Simulation summary

formula & symmetry & case & method & calculated band gap [eV] \\
\hline
GaIr$_2$Zn(110) & P4/mmm & 8.5 Å thick layer & r2SCAN+SOC & 0.0 \\
ThZn4 & I4/mmm & - & r2SCAN & 0.0 \\
PtNi4Cu4 & I4/mmm & - & r2SCAN & 0.0 \\
Cs$_2$CuRb$_3$Sb$_2$ & R3m & - & HSE06 & 1.4 \\
Au$_2$HgSSe$_3$Si & Cm & - & sX-LDA & 1.0 \\
Ag$_8$Sn & I4/mmm & - & HSE06 & 0.0 \\
PbSr$_2$(001) & Pnma & 20.2 Å thick layer & LDA & 0.0 \\
FInO$_3$Se(010) & P2$_1$/m & 10.2 Å thick layer & TM & 2.9 \\